* pristine Ru(0001), reaction [C2H3O2]* + Hf(MeCp)2Me(OMe) → Me* + [C2H3O2]Hf(MeCp)2(OMe)* (Hf(MeCp)2Me(OMe) = methoxo(methyl)bis(methylcyclopentadienyl)hafnium) at a full inhibitor layer of acetic acid (bound by AcOH → C2H3O2* + ½ H2; 7.6 per nm²), less one molecule per cell,, 1.57 nm² cell: r²SCAN+rVV10 (remark: an unconfirmed saddle) transition-state Bader charge of the reacting Ru atom 0.05 e, transition-state Bader charge of the reacting O atom -1.29 e, transition-state Bader charge of the reacting Hf atom 2.36 e, transition-state Bader charge of the reacting C atom -0.34 e